First-principles data

With DFT (r2SCAN), we obtain for a Ga vacancy near the interface between HfO₂ and GaN(0001) (1.6 Å into GaN from interface 2, N-face GaN (0001̄) / HfO₂, 4-fold N coordination) (remark: one site in one model; shallow levels aren't counted; the defect moves or rebonds away from this site; includes a wider rearrangement of the stack) a stable charge state at the VBM of GaN of 4 e and a stable defect charge state at EF = EC of GaN of -3 e.